First-principles data

At the HSE level, trigonal CuIrTeO6 [P-31c, trigonal] shows a magnitude of the largest Cu magnetic moment within atomic spheres of 0.81 Bohr magnetons and a magnitude of the largest Ir magnetic moment within atomic spheres of 0.52 Bohr magnetons.
According to HSE, tetragonal TlAg2InTe4 [I-4, tetragonal] has a theoretical band gap of 0.47 eV.
According to r2SCAN+rVV10, monoclinic La4GaAsSe2 [P2/m, monoclinic] has a modulus of the arsenic nuclear quadrupole coupling e²Qq/h of 13.4 MHz and a max. NQR freq. (As) of 6.72 MHz.
At the r²SCAN level, monoclinic Ca2Ru2B2C [C2/m, monoclinic] shows a modulus of the ruthenium nuclear quadrupole coupling e²Qq/h of 102 MHz, a max. NQR freq. (Ru) of 30.7 MHz, a Vzz at the B nucleus of 1.27 ×10²¹ V/m², an EFG asymmetry (B) of 0.96, a modulus of the boron nuclear quadrupole coupling e²Qq/h of 1.25 MHz and a max. NQR freq. (B) of 0.714 MHz.
According to r2SCAN+rVV10, triclinic C10H8ClN3O4 [P-1, triclinic] has a conduction-band density-of-states effective mass of 2.0 m₀, a conduction band effective density of states Nc at 300 K of 7e+19 per cm³, an energy separation to the next conduction band of 0.05 eV, a hole effective mass mh* of 4.0 m₀, a hole DOS mass mdh of 4.2 m₀ and an effective valence band density of states (300 K) of 2.1e+20 per cm³.
At the r²SCAN level, orthorhombic Ca2Ni3Ge2 [Pmma, orthorhombic] shows an atomic volume of 17.8 Å3/atom.
According to r²SCAN, trigonal Y2Mg3Pd4 [P-3m1, trigonal] has a N(EF) of 0.51 per eV per atom.
At the r2SCAN+U level, alluaudite-type AgMn3(H2AsO4)(AsO4)2 shows an electron band mass of 0.41 m₀.
According to r2SCAN + SOC, KSnSb [P63mc] has an energy separation of the spin-split valence bands of 95 meV, a linear-in-k valence-band spin-splitting parameter of 1.3 eV Å and a spin-orbit-induced spin splitting in the conduction band of 13 meV.
At the r2SCAN+rVV10 level, monoclinic PbU2Se5 [P21/c, monoclinic] shows an electron occupation of the 6s subshell per lead atom of 1.9, a barycentre of the filled part of the Pb 6s band referenced to the valence band edge Ev of -7.68 eV, an electron occupation of the 6p subshell per lead atom of 1.5, an electron occupation of the 6d subshell per uranium atom of 2.4, an electron occupation of the 5f subshell per uranium atom of 2.9 and a barycentre of the filled part of the U 5f band referenced to the valence band edge Ev of -0.81 eV.
According to r2SCAN+rVV10, orthorhombic Ba5Ga4Se10 [Fmm2, orthorhombic] has an electron band mass of 0.73 m₀.
According to r²SCAN, monoclinic Sr3Pd2Ag4 [C2/m, monoclinic] has a CIELAB lightness L* of 79, a CIELAB a* of -1, a CIELAB b* (+ yellow, − blue) of 7 and a chroma (C*ab) of 7.
At the r²SCAN level, monoclinic ScHfS3 [P21/m, monoclinic] shows an elastic stiffness C46 of 13.2 GPa.
According to r2SCAN+rVV10, monoclinic PbSeCl [C2/m, monoclinic] has a NN Se–Se separation of 2.34 Å and a nearest-neighbour Pb–Cl distance of 2.97 Å.
According to r²SCAN, Ca2ScRh7P3 [I-4m2] has a mass density of 7.43 g/cm³.
At the r2SCAN+rVV10 level, C10H18O6 [P21/c] shows an elastic shear modulus of 10.0 GPa, an E of 25.0 GPa, a Poisson ratio (ν) of 0.25, a mass density of 1.62 g/cm³, a bulk modulus (K) of 16.2 GPa and a universal anisotropy of 1.3.
According to r2SCAN+U+rVV10, Rb3NaNi2Cl9 [P-3m1] has an atomic volume of 24.1 Å3/atom.
At the r²SCAN level, Sr2La3PaN6 [C2/m] shows an electron effective mass in a direction tilted 11 degrees from the a axis of 0.46 m₀, an electron effective mass in a direction tilted 11 degrees from the perpendicular to the ab plane of 0.62 m₀ and an electron effective mass along b of 1.4 m₀.
At the r2SCAN+U+rVV10 level, monoclinic Fe(SO4)2 [C2/m, monoclinic] shows an atomic volume of 12.0 Å3/atom.
According to r2SCAN+rVV10, monoclinic AgVP2S6 [P2/c, monoclinic] has an electron band mass of 5.20 m₀.
At the r²SCAN level, monoclinic CaBi2Ta2O9 [C2/m, monoclinic] shows an avg. Bader vol. (Ca) of 12.0 Å³, an avg. Bader vol. (Bi) of 19.9 Å³, an avg. Bader vol. (Ta) of 8.9 Å³ and an avg. Bader vol. (O) of 13.6 Å³.
According to r²SCAN, orthorhombic Y2Ir2Ag [Immm, orthorhombic] has a Bader partial charge averaged over Y sites of 1.72 e, a Bader partial charge averaged over Ir sites of -1.50 e and a Bader partial charge averaged over Ag sites of -0.44 e.
According to r²SCAN, Hf2PdAl2 [P4/mbm] has a Re εr at 633 nm wavelength of 5.1 and an Im(ε) at 633 nm of 24.
According to r2SCAN+rVV10, C8H16O6S4Sn [C2/c] has a hull distance of 171 meV/atom, an atomisation energy per atom of 4.23 eV per atom, a mass density of 2.00 g/cm³ and an E_form (SOC) of -0.459 eV per atom.
At the r2SCAN+U level, TiV3O8 [Cc] shows an effective valence band density of states (300 K) of 2.3e+20 per cm³, a separation of the two highest valence bands in the VBM spin channel of 0.00 eV and an energy spacing ΔE between the α- and β-spin valence-band tops of 2.20 eV.
At the r²SCAN level, PuH2 [Fm-3m] shows an elastic shear modulus of 44.3 GPa, an E of 110 GPa, a Poisson ratio (ν) of 0.24, a mass density of 10.8 g/cm³, a bulk modulus (K) of 69.6 GPa and a universal anisotropy of 0.75. Measurements on PuH2 (Fm-3m) find a density of 10.4 g/cm³ (fcc).
At the r²SCAN level, monoclinic Co4RhS8 [C2/m, monoclinic] shows a (ρλ)_max (worst transport axis) of 38.6 ×10⁻¹⁶ Ω m².
At the r2SCAN+U+rVV10 level, monoclinic In3TiBr6 [P21/c, monoclinic] shows a saturation magnetic polarisation Js of 0.037 T.
According to r²SCAN, Cr3Si-type Mo3Sn has an abs. cross section per particle volume (small sphere in water, 400–700 nm) of 9.0 μm²/μm³ and an abs. cross section per particle volume (small sphere in water, 700–1350 nm) of 4.4 μm²/μm³.
According to r²SCAN, tetragonal Sr2Rh4ZnSb3 [P-4m2, tetragonal] has a bulk elastic modulus of 105 GPa.
According to r2SCAN+U+rVV10, orthorhombic Cs2CrI2Cl2 [Cmce, orthorhombic] has an electron band mass of 3.40 m₀.
According to r2SCAN+U, monoclinic MnIn2F8 [C2/m, monoclinic] has a separation of the two highest valence bands in the VBM spin channel of 0.52 eV.